First-principles data

formula; case; functional; remark; result
amorphous SiBCN with 8% H (modelled as Si28B24N54C8H10); reaction Si-C + H2O → Si-OH + H-C of one molecule with one Si-C bond, at one 1.9 Å bond picked as typical, with the attacked Si bonded to 2 N and 2 C, and the leaving C to 2 B and 2 Si at angles of 95°, 115° and 130° to the bond, at the transition state; r²SCAN+rVV10; "the glass is a bond-switching model; other bonds change too; the attacked bond doesn't fully break"; "imaginary wavenumber with the rest of the glass held still 1095 cm-1; distance from the attacked Si to the leaving C 2.02 Å; distance from the attacked Si to the molecule's O 2.42 Å; distance from the molecule's O to the transferred H 1.33 Å; distance from the leaving C to the transferred H 1.38 Å"
glassy Si2N2O; reaction Si-O + HF → Si-F + H-O of one molecule with one Si-O bond, activated complex for one scissile bond of 1.63 Å, chosen for a low-energy TS, Si under attack linked to 3 O and 1 N, leaving-group O linked to 2 Si at 122° to that bond; r²SCAN+rVV10; "a learned potential made the glass; the attacked bond doesn't fully break"; "imaginary wavenumber with the rest of the glass held still 538 cm-1; distance from the attacked Si to the leaving O 1.75 Å; distance from the attacked Si to the molecule's F 1.96 Å; distance from the molecule's F to the transferred H 1.08 Å; distance from the leaving O to the transferred H 1.34 Å"
phosphorus-doped oxide (PSG) with 1 P per 8 Si (Si32P4O74 cell); reaction P-O + HF → P-F + H-O of one molecule with one P-O bond, TS for a single representative bond with d(P–O) = 1.57 Å, ∠P–O–Si = 132°, attacked P bonded to 4 O, leaving O to 1 P + 1 Si; r²SCAN+rVV10; "the glass is a bond-switching model; other bonds change too; the highest of 2 saddles; the H passes by way of another atom; a higher saddle may lie on the way"; "imaginary wavenumber with the rest of the glass held still 540 cm-1; distance from the attacked P to the leaving O 2.20 Å; distance from the attacked P to the molecule's F 1.57 Å; distance from the molecule's F to the transferred H 3.20 Å; distance from the leaving O to the transferred H 1.40 Å"
organosilica glass (SiCOH) with Si:CH3 = 3:2 (model composition Si27C18O45H54); reaction Si-CH3 + HCl → Si-Cl + CH4 of one molecule with one Si-CH3 bond, at one 1.85 Å bond picked for a low product, with the attacked Si bonded to 3 O and 1 C, and the leaving C to 3 H and 1 Si at angles of 111°, 111° and 111° to the bond, at the transition state; r²SCAN+rVV10; the glass is a bond-switching model; "imaginary wavenumber with the rest of the glass held still 282 cm-1; distance from the attacked Si to the leaving C 2.32 Å; distance from the attacked Si to the molecule's Cl 3.05 Å; distance from the molecule's Cl to the transferred H 1.90 Å; distance from the leaving C to the transferred H 1.20 Å"
organosilicate glass (SiCOH) with one methyl group to three Si (modelled as Si30C10O55H30); reaction Si-O + H2O → Si-OH + H-O of one molecule with one Si-O bond, at one 1.62 Å bond picked for a low transition state, with the attacked Si bonded to 4 O, and the leaving O to 2 Si at an angle of 122° to the bond, at the transition state; r²SCAN+rVV10; the glass is a bond-switching model; "imaginary wavenumber with the rest of the glass held still 923 cm-1; distance from the attacked Si to the leaving O 1.86 Å; distance from the attacked Si to the molecule's O 1.79 Å; distance from the molecule's O to the transferred H 1.17 Å; distance from the leaving O to the transferred H 1.25 Å"
amorphous sp²-BN; reaction B-N + H2 → B-H + H-N of one molecule with one B-N bond, at one 1.51 Å bond picked for a low transition state and for a low product, with the attacked B bonded to 3 N, and the leaving N to 3 B at angles of 105° and 135° to the bond, at the transition state; r²SCAN+rVV10; "the glass is a bond-switching model; the highest of 3 saddles"; "imaginary wavenumber with the rest of the glass held still 64 cm-1; distance from the attacked B to the leaving N 2.48 Å; distance from the attacked B to the molecule's attacking H 1.52 Å; distance from the molecule's attacking H to the transferred H 0.80 Å; distance from the leaving N to the transferred H 2.69 Å"
Si44N62H26 model of a-SiN:H with 20% hydrogen content; reaction Si-N + H2 → Si-H + H-N of one molecule with one Si-N bond, at one 1.78 Å bond picked for a low product, with the attacked Si bonded to 4 N, and the leaving N to 3 Si at angles of 124° and 124° to the bond, at the transition state; r²SCAN+rVV10; "the glass is a bond-switching model; other bonds change too"; "imaginary wavenumber with the rest of the glass held still 1210 cm-1; distance from the attacked Si to the leaving N 2.02 Å; distance from the attacked Si to the molecule's attacking H 1.65 Å; distance from the molecule's attacking H to the transferred H 0.98 Å; distance from the leaving N to the transferred H 1.43 Å"
hydrogenated amorphous silicon carbonitride (SiCN:H) with 39% H (modelled as Si36N22C28H54); reaction Si-N + H2 → Si-H + H-N of one molecule with one Si-N bond, at one 1.75 Å bond picked for a low transition state, with the attacked Si bonded to 2 N and 2 C, and the leaving N to 1 H and 2 Si at angles of 108° and 115° to the bond, at the transition state; r²SCAN+rVV10; "the glass is a bond-switching model; the highest of 2 saddles; the attacked bond doesn't fully break"; "imaginary wavenumber with the rest of the glass held still 622 cm-1; distance from the attacked Si to the leaving N 1.83 Å; distance from the attacked Si to the molecule's attacking H 2.76 Å; distance from the molecule's attacking H to the transferred H 1.16 Å; distance from the leaving N to the transferred H 1.18 Å"
hydrogenated amorphous silicon-carbon alloy (a-SiC:H) with 42 at.% H (model composition Si40C44H60); reaction Si-Si + HF → Si-F + H-Si of one molecule with one Si-Si bond, at one 2.49 Å bond picked for a low product, with the attacked Si bonded to 1 H, 2 C and 1 Si, and the leaving Si to 3 C and 1 Si at angles of 98°, 107° and 135° to the bond, at the transition state; r²SCAN+rVV10; the glass is a bond-switching model; "imaginary wavenumber with the rest of the glass held still 270 cm-1; distance from the attacked Si to the leaving Si 3.14 Å; distance from the attacked Si to the molecule's F 2.37 Å; distance from the molecule's F to the transferred H 1.07 Å; distance from the leaving Si to the transferred H 2.25 Å"
amorphous silicon oxycarbide with 9% C and no H (modelled as Si42C10O64); reaction Si-O + HF → Si-F + H-O of one molecule with one Si-O bond, at one 1.67 Å bond picked for a low transition state, with the attacked Si bonded to 4 O, and the leaving O to 2 Si at an angle of 133° to the bond, at the transition state; r²SCAN+rVV10; the glass is a bond-switching model; "imaginary wavenumber with the rest of the glass held still 331 cm-1; distance from the attacked Si to the leaving O 1.83 Å; distance from the attacked Si to the molecule's F 1.98 Å; distance from the molecule's F to the transferred H 1.07 Å; distance from the leaving O to the transferred H 1.31 Å"
a-SiCN:H (21 at.% H, Si46N32C26H28); reaction Si-H + HF → Si-F + H2 of one molecule with one Si-H bond, at one 1.47 Å bond picked for a low transition state, with the attacked Si bonded to 1 H, 2 N and 1 C, and the leaving H to 1 Si, at the transition state; r²SCAN+rVV10; "the glass is a bond-switching model; other bonds change too; the highest of 3 saddles; the H passes by way of another atom; a higher saddle may lie on the way"; "imaginary wavenumber with the rest of the glass held still 429 cm-1; distance from the attacked Si to the leaving H 1.65 Å; distance from the attacked Si to the molecule's F 3.31 Å; distance from the molecule's F to the transferred H 1.40 Å; distance from the leaving H to the transferred H 0.87 Å"
fluorinated silicate glass (SiOF) containing 7 at.% F (Si36F8O68 cell); reaction Si-O + H2O → Si-OH + H-O of one molecule with one Si-O bond, transition state for attack on a representative 1.62 Å Si–O bond, attacked Si coordinated by 4 O, leaving O by 2 Si at 150° to that bond; r²SCAN+rVV10; the glass is a bond-switching model; "imaginary wavenumber with the rest of the glass held still 337 cm-1; distance from the attacked Si to the leaving O 1.95 Å; distance from the attacked Si to the molecule's O 1.79 Å; distance from the molecule's O to the transferred H 1.35 Å; distance from the leaving O to the transferred H 1.09 Å"
amorphous SiOCN with 11% H (modelled as Si40O40N18C10H14); reaction Si-C + HF → Si-F + H-C of one molecule with one Si-C bond, at one 1.84 Å bond picked as typical, with the attacked Si bonded to 1 O and 3 C, and the leaving C to 2 H and 2 Si at angles of 105°, 109° and 114° to the bond, at the transition state; r²SCAN+rVV10; the glass is a bond-switching model; "imaginary wavenumber with the rest of the glass held still 655 cm-1; distance from the attacked Si to the leaving C 2.09 Å; distance from the attacked Si to the molecule's F 1.98 Å; distance from the molecule's F to the transferred H 1.23 Å; distance from the leaving C to the transferred H 1.27 Å"
Si44O66 model of amorphous SiOₓ with x = 1.5; reaction Si-O + H2O → Si-OH + H-O of one molecule with one Si-O bond, at one 1.65 Å bond picked for a low transition state, with the attacked Si bonded to 3 O and 1 Si, and the leaving O to 2 Si at an angle of 121° to the bond, at the transition state; r²SCAN+rVV10; "the glass is a bond-switching model; the highest of 2 saddles"; "imaginary wavenumber with the rest of the glass held still 612 cm-1; distance from the attacked Si to the leaving O 1.85 Å; distance from the attacked Si to the molecule's O 1.84 Å; distance from the molecule's O to the transferred H 1.42 Å; distance from the leaving O to the transferred H 1.08 Å"
amorphous HfSiO4; reaction Hf-O + H2O → Hf-OH + H-O of one molecule with one Hf-O bond, at one 2.24 Å bond picked as typical, with the attacked Hf bonded to 6 O, and the leaving O to 1 Si and 2 Hf at angles of 104° and 127° to the bond, at the transition state; r²SCAN+rVV10; "a learned potential made the glass; other bonds change too; the attacked bond doesn't fully break"; "imaginary wavenumber with the rest of the glass held still 686 cm-1; distance from the attacked Hf to the leaving O 2.49 Å; distance from the attacked Hf to the molecule's O 2.28 Å; distance from the molecule's O to the transferred H 1.34 Å; distance from the leaving O to the transferred H 1.10 Å"
borosilicate glass with four B to 15 Si (modelled as Si30B8O72); reaction B-O + H2O → B-OH + H-O of one molecule with one B-O bond, at one 1.37 Å bond picked for a low transition state, with the attacked B bonded to 3 O, and the leaving O to 1 B and 1 Si at an angle of 124° to the bond, at the transition state; r²SCAN+rVV10; the glass is a bond-switching model; "imaginary wavenumber with the rest of the glass held still 1061 cm-1; distance from the attacked B to the leaving O 1.66 Å; distance from the attacked B to the molecule's O 1.55 Å; distance from the molecule's O to the transferred H 1.24 Å; distance from the leaving O to the transferred H 1.20 Å"
glassy ZrO2; reaction Zr-O + H2 → Zr-H + H-O of one molecule with one Zr-O bond, at the saddle point for breaking one 2.01 Å bond between the attacked Zr (bonded to 7 O) and the leaving O (bonded to 2 Zr, bond angle 150°), selected for its low transition state; r²SCAN+rVV10; "a learned potential made the glass; other bonds change too; the attacked bond doesn't fully break"; "imaginary wavenumber with the rest of the glass held still 702 cm-1; distance from the attacked Zr to the leaving O 2.16 Å; distance from the attacked Zr to the molecule's attacking H 2.23 Å; distance from the molecule's attacking H to the transferred H 0.95 Å; distance from the leaving O to the transferred H 1.26 Å"